{"compound": "NiCoGe₂", "space_group": "No. 31", "system": "shear strain of +4.5% between the [001] and [010] directions", "method": "DFT-r2SCAN", "calculated band-gap energy [eV]": 0.0}